DFT results

When V₆SnGe in Pm3̄ is calculated with DFT (PBEsol), the volume per atom is 13.9 Å3/atom.
We ran PET-OMat-S (machine-learned potential) on Pd₈SbP₂ in C2/m and found that its volume per atom is 15.7 Å3/atom.
We ran HISS on Co₂Pt₂Ni₃Al₇ in P4/mmm and found that its volume per atom is 12.2 Å3/atom.
When TaNbO₄ in Pmn2₁ (at 10 GPa) is calculated with DFT (r2SCAN), the volume per atom is 11.4 Å3/atom.
We ran EAM (force field) on Co₂Fe₂Ni₃ in Cm and found that its volume per atom is 11.2 Å3/atom.
We ran PET-MAD-S 1.6 (machine-learned potential) on AgInSn in C2/m (uniaxial [001] strain of +1%) and found that its volume per atom is 24.7 Å3/atom.
We ran hybrid DFT (HSE06) on Ba2FeCu3Ga10 in Cm (at 10 GPa) and found that its volume per atom is 16.7 Å3/atom.
We ran DFT (r2SCAN) on LaGeO₂Br in I4mm and found that its volume per atom is 19.5 Å3/atom.
When Pb₄SnS₂Se₃ in R3̄m is calculated with PBE0, the volume per atom is 27.9 Å3/atom.
When PbMg₂Cl₆ in P3̄1m is calculated with DFT (r2SCAN), the volume per atom is 25.1 Å3/atom.
We ran hybrid DFT (HSE06) on Ta4WCr3N4 in Amm2 and found that its volume per atom is 11.3 Å3/atom.
When Ti₂Nb₃Ru₅ in P4/mmm is calculated with hybrid DFT (HSE06), the volume per atom is 15.0 Å3/atom.